Computed values

barium magnesium arsenide (BaMg5As4) (No. 164); derived from HSE06, and from the study of doping limits (r²SCAN, against HSE06's band edges); span between the two doping limits 1.88 eV
copper cadmium aluminum sulfide (CuCdAlS3) (No. 21); derived from HSE06, and from the study of doping limits (r²SCAN, against HSE06's band edges); span between the two doping limits 1.33 eV
sodium gallium telluride (NaGaTe2) (No. 140); derived from HSE06, and from the study of doping limits (r²SCAN+rVV10, against HSE06's band edges); span between the two doping limits 1.28 eV
ZnBeO2 (I-42d); derived from HSE06, and from the study of doping limits (r²SCAN, against HSE06's band edges); span between the two doping limits 4.09 eV
zinc-blende ZnO; derived from HSE06, and from the study of doping limits (r²SCAN, against HSE06's band edges); span between the two doping limits 4.46 eV
lithium scandium sulfide (LiScS2) (No. 166); derived from HSE06, and from the study of doping limits (r²SCAN, against HSE06's band edges); span between the two doping limits 2.28 eV
Cu2ZnSiSeS3 (No. 8); derived from HSE06, and from the study of doping limits (r²SCAN+rVV10, against HSE06's band edges); span between the two doping limits 0.65 eV
AgGaSeS (No. 9); derived from HSE06, and from the study of doping limits (r²SCAN, against HSE06's band edges); span between the two doping limits 1.46 eV
magnesium mercury telluride (Mg3HgTe4) (No. 215); derived from HSE06, and from the study of doping limits (r²SCAN, against HSE06's band edges); span between the two doping limits 1.67 eV
CaMg2N2 (P-3m1); derived from HSE06, and from the study of doping limits (r²SCAN, against HSE06's band edges); span between the two doping limits 2.74 eV
Cd4Te3Se (Pmm2); derived from HSE06, and from the study of doping limits (r²SCAN+rVV10, against HSE06's band edges); span between the two doping limits 2.07 eV